First-principles data

At the LAK on r2SCAN geometries level, an O atom (bonded to 1 In and 3 Zn; 3.17 Å from the defect) at interstitial H (charge +1; as a hydroxyl; nearest metals Zn at 2.3 Å, Zn at 2.5 Å, Zn at 2.5 Å, In at 2.6 Å and Zn at 2.7 Å) in In-Zn-O in the amorphous phase (In:Zn at. ratio 1:2) (remark: such values missed their lab check; a learned potential made the glass) shows a nuclear quadrupole coupling constant C_Q of ¹⁷O of -2.24 MHz.
At the r2SCAN level, an O atom (bonded to 2 Ga; to 2 Ga and 1 Zn without the defect; 3.59 Å from the defect) at an O vacancy (charge 0; the missing O was bonded to 2 Ga and 1 Zn; nearest metals Ga at 1.4 Å, Ga at 1.6 Å, Zn at 2.3 Å, Ga at 2.8 Å and Ga at 3.2 Å) in amorphous Ga-Zn oxide (Ga:Zn = 5:1) (remark: such values missed their lab check; a learned potential made the glass) shows a nuclear quadrupole coupling constant C_Q of ¹⁷O of -4.68 MHz and a η (EFG) of 0.84.
According to LAK on r2SCAN geometries, an O atom (bonded to 3 In and 1 Zn; 3.40 Å from the defect) at interstitial H (charge -1; as a hydroxyl; nearest metals Zn at 2.3 Å, Zn at 2.4 Å, Zn at 2.7 Å, In at 2.7 Å and In at 3.0 Å) in In-Zn-O in the amorphous phase (In:Zn at. ratio 2:1) (remark: such values missed their lab check; a learned potential made the glass; it may ionize in a larger cell; metals trap two of the electrons, and in HSE06 such forms are almost never as stable as charge +1) has a nuclear quadrupole coupling constant C_Q of ¹⁷O of -1.38 MHz.
At the LAK on r2SCAN geometries level, an O atom (bonded to 2 In and 2 Zn; 3.48 Å from the defect) at an O vacancy holding one H (charge -1; as H on metal; the missing O was bonded to 2 In and 2 Zn; nearest metals Zn at 1.8 Å, In at 1.9 Å, In at 1.9 Å, Zn at 2.5 Å and Zn at 3.1 Å) in amorphous In-Ga-Zn oxide (In:Ga:Zn = 5:1:6) (remark: such values missed their lab check; a learned potential made the glass; the structure isn't a minimum in HSE06; metals trap two of the electrons, and in HSE06 such forms are almost never as stable as charge +1) shows a nuclear quadrupole coupling constant C_Q of ¹⁷O of 2.62 MHz.
According to LAK on r2SCAN geometries, an O atom (bonded to 2 In and 2 Ga; 2.74 Å from the defect) at an O vacancy holding two H (charge 0; as two H on metals; the missing O was bonded to 1 In, 1 Ga and 1 Zn; nearest metals Ga at 1.8 Å, Zn at 1.9 Å, In at 2.2 Å, Ga at 3.2 Å and Ga at 3.5 Å) in amorphous In-Ga-Zn oxide (In:Ga:Zn = 3:2:1) (remark: such values missed their lab check; a learned potential made the glass) has a nuclear quadrupole coupling constant C_Q of ¹⁷O of 2.24 MHz.
According to r2SCAN, an O atom (bonded to 4 In; to 3 In without the defect; 3.51 Å from the defect) at interstitial H (charge -1; as a hydroxyl; nearest metals Zn at 2.5 Å, In at 2.5 Å, In at 2.7 Å, In at 2.8 Å and In at 3.0 Å) in amorphous In-Ga-Zn oxide (In:Ga:Zn = 4:1:1) (remark: such values missed their lab check; a learned potential made the glass; metals trap two of the electrons, and in HSE06 such forms are almost never as stable as charge +1; includes a lasting rearrangement of the glass) has a nuclear quadrupole coupling constant C_Q of ¹⁷O of 3.30 MHz and a η (EFG) of 0.71.
According to r2SCAN, an O atom (bonded to 3 Ga; 2.81 Å from the defect) at an O vacancy holding two H (charge 0; as two H on metals; the missing O was bonded to 3 Ga; nearest metals Ga at 1.7 Å, Ga at 2.1 Å, Ga at 2.9 Å, Ga at 3.2 Å and Ga at 3.5 Å) in a-Ga2O3 (remark: such values missed their lab check; a learned potential made the glass) has a nuclear quadrupole coupling constant C_Q of ¹⁷O of 5.95 MHz and a η (EFG) of 0.33.
According to HSE06 on r2SCAN geometries, an O atom (bonded to 1 Ga and 3 Zn; 3.32 Å from the defect) at an O vacancy (charge 0; the missing O was bonded to 1 Ga and 2 Zn; nearest metals Zn at 1.4 Å, Ga at 1.7 Å, Zn at 1.9 Å, Ga at 3.1 Å and Ga at 3.4 Å) in Ga-Zn-O in the amorphous phase (Ga:Zn at. ratio 1:1) (remark: such values missed their lab check; a learned potential made the glass; the sign means little, as η is near 1) has a nuclear quadrupole coupling constant C_Q of ¹⁷O of 2.35 MHz.
At the LAK on r2SCAN geometries level, an O atom (bonded to 2 Ga and 1 Zn; 3.71 Å from the defect) at an O vacancy (charge +2; the missing O was bonded to 3 Ga and 1 Zn; nearest metals Ga at 2.1 Å, Ga at 2.3 Å, Ga at 2.3 Å, Zn at 2.4 Å and Ga at 3.0 Å) in amorphous InGaZnO_x (In/Ga/Zn molar ratio 1/3/2) (remark: such values missed their lab check; a learned potential made the glass) shows a nuclear quadrupole coupling constant C_Q of ¹⁷O of 5.44 MHz.
At the LAK on r2SCAN geometries level, an O atom (bonded to 3 Ga; 2.76 Å from the defect) at an O vacancy holding one H (charge +1; as H on metal; the missing O was bonded to 2 In and 2 Ga; nearest metals Ga at 1.8 Å, Ga at 2.6 Å, In at 2.7 Å, Ga at 3.5 Å and Ga at 3.5 Å) in In-Ga-O in the amorphous phase (In:Ga at. ratio 2:1) (remark: such values missed their lab check; a learned potential made the glass; includes a lasting rearrangement of the glass) shows a nuclear quadrupole coupling constant C_Q of ¹⁷O of 4.52 MHz.
At the LAK on r2SCAN geometries level, an O atom (bonded to 3 In and 1 Zn; to 4 In without the defect; 3.84 Å from the defect) at two interstitial H from a split H2 (charge 0; as one H on metal and a hydroxyl; the metals nearest to either H are Zn at 1.6 Å, Zn at 1.9 Å, Ga at 2.3 Å, Zn at 2.5 Å and In at 2.7 Å) in amorphous In-Ga-Zn oxide (In:Ga:Zn = 3:1:2) (remark: such values missed their lab check; a learned potential made the glass; includes a lasting rearrangement of the glass) shows a nuclear quadrupole coupling constant C_Q of ¹⁷O of 2.18 MHz.
According to LAK on r2SCAN geometries, an O atom (bonded to 1 In and 3 Zn; to 2 In and 2 Zn without the defect; 3.72 Å from the defect) at an O vacancy (charge 0; the missing O was bonded to 3 In and 1 Zn; nearest metals In at 2.2 Å, In at 2.3 Å, Zn at 2.4 Å, Zn at 3.2 Å and Zn at 3.2 Å) in amorphous InGaZnO_x (In/Ga/Zn molar ratio 2/1/3) (remark: such values missed their lab check; a learned potential made the glass; it may ionize in a larger cell; includes a lasting rearrangement of the glass) has a nuclear quadrupole coupling constant C_Q of ¹⁷O of -1.88 MHz.